First-principles data

## RbPt<sub>2</sub>S<sub>3</sub> in R-3m, Co replacing Pt (CoPt) (6-fold site), 1 out of 8
r2SCAN results
net spin magnetization integrated over the cell: 0.998 μB
maximum atom-resolved spin moment: 0.924 μB